Computed values

LaSnSb4 (P21/m) by DFT (r2SCAN) -> formation enthalpy -0.5 eV per atom
Fe2O(PO4) (I41md) by PBE0 -> calculated direct band gap 2.09 eV, theoretical density 4.13 g/cc; vs experiment: Fe2O(PO4) (α, Pnma): density = 4.039 g/cm³ (single crystal)
Cs9Mn2O2F9 (I4/mmm) by a learned potential, on a structure that the potential relaxed and DFT didn't -> volume of the MLFF-optimized structure without DFT optimization 23.29 A^3/atom, MLIP formation energy (MLIP-relaxed structure, no DFT relaxation) -2.686 eV per atom, MLP-predicted formation energy with respect to competing phases for a structure relaxed by the MLP only, without DFT 28 meV per atom
MnIrP (P4/nmm) by DFT (r2SCAN) -> net spin moment 0.0 μB per atom
Li$_2$PtO$_3$ (lithium platinate) (C2/m) by r²SCAN+rVV10 -> theoretical density 7.77 g/cc, signed distance to the hull of all other phases (positive above) -82 meV per atom, cohesive energy per atom 4.51 eV per atom
Ni$_2$MnSn (P4/mmm) by DFT (r2SCAN) -> net spin moment 1.1 μB per atom; vs experiment: Ni2MnSn (L21, Fm-3m): saturation moment per atom = 1.05 μB (spontaneous magnetisation at 4.2 or 5 K)
Bi2SnO2F4 (Cmcm) by DFT (PBE) -> theoretical density 7.02 g/cc, signed distance to the hull of all other phases (positive above) 40 meV per atom, cohesive energy per atom 4.06 eV per atom
Cu$_2$Ni$_3$O$_8$ (C2/m) by DFT (r2SCAN) -> theoretical density 5.42 g/cc, signed distance to the hull of all other phases (positive above) 67 meV per atom, cohesive energy per atom 4.23 eV per atom